## trigonal hafnium titanium niobium nitride Hf₂Ti₃NbN₆ (P3̄m1)
DFT (LDA) results
density of states within about 0.4 eV of the Fermi level: 0.415 states/eV per atom